First-principles data

Calculations on Mg3RuGa2 (space group Immm) with r2SCAN meta-GGA yield an ε_2^inter(3 eV) of 14 and an ε_2^inter(5 eV) of 6.4.

With r2SCAN meta-GGA, we obtain for hexagonal close-packed Li an ε_2^inter(3 eV) of 0.26 and an ε_2^inter(5 eV) of 0.60.

Calculations on In4AuCu2 (space group #166) with r2SCAN meta-GGA yield an ε_2^inter(3 eV) of 5.8 and an ε_2^inter(5 eV) of 4.2.

Calculations on ZnCuCoTi (space group #216) with r2SCAN meta-GGA yield an ε_2^inter(3 eV) of 14 and an ε_2^inter(5 eV) of 8.1.

Calculations on CaNi2Sn (space group P63/mmc) with r2SCAN meta-GGA yield an ε_2^inter(3 eV) of 6.1 and an ε_2^inter(5 eV) of 4.8.

With r2SCAN meta-GGA, we obtain for GaPtNiMg (space group #119) an ε_2^inter(0.5 eV) of 28, an ε_2^inter(0.75 eV) of 41, an ε_2^inter(1 eV) of 21, an ε_2^inter(1.25 eV) of 18, an ε_2^inter(1.5 eV) of 16 and an ε_2^inter(2 eV) of 14.

With r2SCAN meta-GGA, we obtain for Al5Ga3La2 (space group #115) an ε_2^inter(0.5 eV) of 50, an ε_2^inter(0.75 eV) of 50, an ε_2^inter(1 eV) of 47, an ε_2^inter(1.25 eV) of 43, an ε_2^inter(1.5 eV) of 32 and an ε_2^inter(2 eV) of 25.

With r2SCAN meta-GGA, we obtain for AuNb3C2 (space group #194) an ε_2^inter(0.5 eV) of 100, an ε_2^inter(0.75 eV) of 59, an ε_2^inter(1 eV) of 34, an ε_2^inter(1.25 eV) of 35, an ε_2^inter(1.5 eV) of 36 and an ε_2^inter(2 eV) of 20.

With r2SCAN meta-GGA, we obtain for GaNiMnTi (space group #216) an ε_2^inter(0.5 eV) of 52, an ε_2^inter(0.75 eV) of 50, an ε_2^inter(1 eV) of 42, an ε_2^inter(1.25 eV) of 27, an ε_2^inter(1.5 eV) of 21 and an ε_2^inter(2 eV) of 23.

With r2SCAN meta-GGA, we obtain for Bi2WHf6 (space group #189) an ε_2^inter(0.5 eV) of 59, an ε_2^inter(0.75 eV) of 40, an ε_2^inter(1 eV) of 44, an ε_2^inter(1.25 eV) of 31, an ε_2^inter(1.5 eV) of 23 and an ε_2^inter(2 eV) of 20.

With r2SCAN meta-GGA, we obtain for Cu5Pt2Pd (space group #139) an ε_2^inter(0.5 eV) of 37, an ε_2^inter(0.75 eV) of 41, an ε_2^inter(1 eV) of 38, an ε_2^inter(1.25 eV) of 33, an ε_2^inter(1.5 eV) of 28 and an ε_2^inter(2 eV) of 18.

Calculations on RhTa6Ti (space group #38) with r2SCAN meta-GGA yield an ε_2^inter(0.5 eV) of 75, an ε_2^inter(0.75 eV) of 51, an ε_2^inter(1 eV) of 39, an ε_2^inter(1.25 eV) of 35, an ε_2^inter(1.5 eV) of 30 and an ε_2^inter(2 eV) of 22.

With r2SCAN meta-GGA, we obtain for Al7Cu5Ca (space group #44) an ε_2^inter(3 eV) of 19 and an ε_2^inter(5 eV) of 6.1.

Calculations on GaZn2Ag (space group #44) with r2SCAN meta-GGA yield an ε_2^inter(3 eV) of 11 and an ε_2^inter(5 eV) of 2.1.

Calculations on ZnAuRhLa2 (space group #11) with r2SCAN meta-GGA yield an ε_2^inter(0.5 eV) of 97, an ε_2^inter(0.75 eV) of 53, an ε_2^inter(1 eV) of 37, an ε_2^inter(1.25 eV) of 25, an ε_2^inter(1.5 eV) of 21 and an ε_2^inter(2 eV) of 15.

With r2SCAN meta-GGA, we obtain for In5Ga2 (space group P-1) an ε_2^inter(0.5 eV) of 168, an ε_2^inter(0.75 eV) of 99, an ε_2^inter(1 eV) of 75, an ε_2^inter(1.25 eV) of 58, an ε_2^inter(1.5 eV) of 40 and an ε_2^inter(2 eV) of 20.